amorphous W36Si14N50 by DFT-r2SCAN (remark: not checked against measurements; a learned potential made the glass) => mean number of N neighbors of a Si atom (within 2.2 Å) 3.2